crystal; space group; method; remark; net magnetic moment μ [μ_B/atom]
NdNiGe3; Cmmm; r²SCAN; 4f moments left out; 0.00